Calculated properties

1. the reaction MoO2(acac)2(g) + 2 Si2H6(g) → Mo(s) + 2 CH3C(O)CHCCH2(g) + 4 SiO(g) + 7 H2(g), acac: acetylacetonate: CCSD(T) with measured sublimation enthalpies reaction enthalpy at 298 K 7.71 eV
2. reaction TiCpCl3(g) + 2 SiH3CH3(g) → TiSi2(s) + CpH(g) + 2 CH4(g) + 3 HCl(g): CCSD(T) with measured sublimation enthalpies and rev-vdW-DF2's formation energy of the solid reaction enthalpy at 298 K 1.95 eV
3. reaction Ir(C2H4)2Cp(g) + 11/8 O2(g) → Ir(s) + 3/4 CpH(g) + 2 C2H4(g) + 5/4 CO2(g) + 1/4 H2O(g): ωB97M-V with measured sublimation enthalpies (remark: this method missed its lab check) reaction enthalpy at 298 K -5.86 eV
4. overall reaction WCl6(g) + 2NH3(g) = W(s) + N2(g) + 6HCl(g): ωB97M(2) with measured sublimation enthalpies (remark: the same calculation in ωB97M-V missed its lab check) reaction enthalpy at 298 K 1.28 eV
5. reaction MoOCl4(g) + 3 SiH3CH3(g) → MoSi2(s) + SiCl4(g) + CO(g) + 6 H2(g) + 2 CH3(g): ωB97M-V with measured sublimation enthalpies and rev-vdW-DF2's formation energy of the solid (remark: this method missed its lab check) reaction enthalpy at 298 K 0.13 eV
6. reaction Pt(CH3)3Cp(g) + 23/2 O2(g) → Pt(s) + 8 CO2(g) + 7 H2O(g): ωB97M-V with measured sublimation enthalpies (remark: this method missed its lab check) reaction enthalpy at 298 K -51.75 eV
7. reaction CoCp(CO)2(g) + 5 NH3(g) → Co(s) + 5 HCN(g) + 2 CO(g) + 15/2 H2(g): ωB97M-V with measured sublimation enthalpies (remark: this method missed its lab check) reaction enthalpy at 298 K 8.38 eV